DFT results

At the PBE level, hexagonal NbCo2 (P6422, No. 181) (external pressure of 4.5 GPa) shows a density of states within about 0.2 eV of the Fermi level of 1.219 states/eV per atom, a spin polarisation near the Fermi level of -34.27 % and a largest spin moment on one atom of 0.223 μB.